| formula | system | functional | remark | result |
|---|---|---|---|---|
| CHC adsorbed on Ru/Si-terminated CsCl-type RuSi(110) precovered with 9.3 SiCl per nm² | 0.97 nm² cell | rev-vdW-DF2 | this method missed its lab check on clean surfaces; the surface itself rearranges; the layer rearranges into a lower form than its reference | reaction energy of formation from gaseous CH4 and gaseous H2 4.70 eV; shift in adsorption energy vs. the clean surface (positive if weaker) 1.46 eV |
| V_As near the HfO2/GaAs(001) interface (Ga-terminated GaAs) | 4.7 Å into the GaAs from interface 1, the upper cation-terminated (001) face of GaAs against HfO2, at a site bonded to 4 Ga, Fermi level at the VBM of GaAs, against grey As | DFT-r2SCAN | one site in one model; the defect moves or rebonds away from this site; not checked against measurements | ΔE_f, charge state -3 5.56 eV |
| CH3C(O)CHC(CH2)O on the (100) surface of rhodium | - | r2SCAN+rVV10//rev-vdW-DF2 | the same calculation in rev-vdW-DF2 missed its lab check | formation energy (gas-phase references: CH4, H2O, H2) 4.05 eV |
| oxygen vacancy near the interface between amorphous Al2O3 and ZnO(11-20) | 5.5 Å into the ZnO from interface 1, at a site bonded to 4 Zn, Fermi level at the VBM of ZnO, against O2 molecules | DFT-r2SCAN | one site in one model; not checked against measurements | ΔE_f, charge state +2 2.71 eV; ΔE_f, charge state +1 3.65 eV; ΔE_f, charge state 0 4.03 eV |
| atomic H adsorbed on Al-terminated γ-TiAl(110) precovered with 4.4 N(CH3)2 per nm² | 1.37 nm² cell | RPBE//rev-vdW-DF2 | the same calculation in rev-vdW-DF2 missed its lab check on clean surfaces | E_form (ref. H2(g)) -0.60 eV; shift in adsorption energy vs. the clean surface (positive if weaker) -0.20 eV |
| CH3CNCH adsorbed on the Co/Si termination of CoSi2(110) | - | optB88-vdW//rev-vdW-DF2 | the same calculation in rev-vdW-DF2 missed its lab check | formation energy (gas-phase references: CH4, NH3, H2) 3.18 eV |
| Ta(CH3OH)(CH3O)3(NH) adsorbed on N-terminated ε-TaN(10-11) | - | optB88-vdW//rev-vdW-DF2 | the same calculation in rev-vdW-DF2 missed its lab check | ΔE_form, energy zero set by solid Ta and CH4, H2O, NH3 and H2 gases -3.41 eV |
| amorphous gallium zinc oxide (1:2 Ga:Zn) with one O replaced by Cl | mean over sites, Fermi level at the conduction band minimum, against ½Cl2 and ½O2 | DD-PBE0 | a learned potential made the glass; not checked against measurements; some of its traps are shallow in r2SCAN, and may ionise in a larger cell | ΔE_f (charge -1) 2.21 eV |